Calculated properties

Task: estimate the LAK on r2SCAN geometries result for an O atom (bonded to 3 In and 1 Zn at 1.98 to 2.19 Å) in am-InGaZnO₄ (pristine, quenched model 7) (remark: such values missed their lab check; a learned potential made the glass).
Answer: quadrupole coupling C_Q of ¹⁷O -2.84 MHz